First-principles data

With HSE06, we obtain for a substitutional Se impurity at the O site in monoclinic ZrO2 (Wyckoff position 4e, coordinated by 3 Zr and 1 O at an average distance of 2.21 Å) a nearest-neighbour Se–Zr distance, charge state -2 of 2.46 angstrom and a magnitude of the Se displacement from its lattice site for defect charge -2 of 1.20 angstrom.